Task: estimate the DFT-PBE result for the (010) face of ordered In0.2Ga0.4Al0.4As (Cm, No. 8) (6.2 Å film).
Answer: ionization energy 5.15 eV